Simulation summary

the gas-phase ligand exchange SiHCl2CH2CH3 + Zn(C2H5)2 → SiHCl(CH2CH3)2 + Zn(C2H5)Cl
functional: PW6B95-D3(BJ)//ωB97X-D3(BJ)
remark: not checked against measurements
activation enthalpy at 298 K (from separated reactants, singlet path): 77.1 kJ/mol

diamond cubic Si in Fd-3m, Sn on Si's site next to interstitial Cl, net spin 0 μB at charge +1 and 1 μB at charge 0
functional: HISS
remark: the pair isn't bound at some charges; from an extrapolated curve; such values missed their lab check
relaxation energy (charge 0, from the geometry of charge +1): 0.14 eV

a-GaZnO (Ga:Zn = 1:2), O atom (bonded to 2 Ga and 2 Zn; to 2 Ga and 1 Zn without the defect; 3.14 Å from the defect) at an O vacancy (charge 0; the missing O was bonded to 1 Ga and 3 Zn; nearest metals Zn at 1.5 Å, Ga at 1.7 Å, Zn at 2.2 Å, Zn at 2.2 Å and Zn at 3.3 Å)
functional: LAK on r²SCAN geometries
remark: such values missed their lab check; a learned potential made the glass
quadrupole coupling C_Q of ¹⁷O: 4.35 MHz

non-crystalline In–Ga–Zn oxide with [In]:[Ga]:[Zn] = 1:3:2, O atom (bonded to 2 In, 1 Ga and 1 Zn; 2.93 Å from the defect) at an O vacancy (charge 0; the missing O was bonded to 2 In, 1 Ga and 1 Zn; nearest metals In at 1.8 Å, Zn at 1.9 Å, In at 2.3 Å, Zn at 3.2 Å and Ga at 3.2 Å)
functional: HSE06 on r²SCAN geometries
remark: such values missed their lab check; a learned potential made the glass; includes a lasting rearrangement of the glass
quadrupole coupling C_Q of ¹⁷O: 2.57 MHz

Nb in Im-3m, free-standing 2.05 nm diameter [100] nanowire, 60 atoms per repeat
functional: r2SCAN
remark: this method missed its lab check on elements' work functions
work function: 3.97 eV

AlN(10-10) fully covered with Al-NH2 and N-H groups (one NH2 per top Al, one H per top N), Mo atom (bonded to 2 O and 2 Cl, and to 2 N of the surface) of intact adsorbed MoO2Cl2, coverage = 1.08/nm2
functional: PBEsol ΔSCF on r²SCAN+rVV10 geometries
remark: not checked against measurements; less sure, as electrons probably drifted into a level that the hole pulls down; less sure for a transition metal in a compound
core-level Mo 3d5/2 binding-energy shift (relative to Mo bonded to 2 O and 2 Cl in gaseous MoO2Cl2): -3.55 eV

aqueous [Co(C7H4O3)(H2O)4], octahedral, quartet, ligand bound by 1 carboxyl O and 1 phenolic O; ligand, in any protonation state: salicylate
functional: ωB97M-V/SMD//B3LYP-D4 with no outer waters
Wiberg bond order from Co to the ligand's phenolic O: 0.27
Wiberg bond order from Co to the ligand's carboxyl O: 0.20
lowest Wiberg bond order from Co to water: 0.13
highest Wiberg bond order from Co to water: 0.14

aqueous cleavage of the Si-C bond of SiH-CH2 at a corner of the cage Si4(CH2)6, whose other corners bear H (a cluster model of SiC) by water, microsolvated by 3 additional waters, in pure water, associative channel
functional: LC-ωPBE-D3(BJ)/SMD//B3LYP-D4
remark: this method missed its lab check
Gibbs energy of the reactant complex relative to the separated reactants (25 °C): 20.5 kJ/mol
Gibbs energy of the intermediate relative to the separated reactants (adduct, 25 °C): 190.6 kJ/mol
Gibbs energy of the second transition state relative to the separated reactants (Si-C breaks and H transfer, 25 °C): 226.3 kJ/mol
Gibbs energy of the product complex relative to the separated reactants (25 °C): -39.6 kJ/mol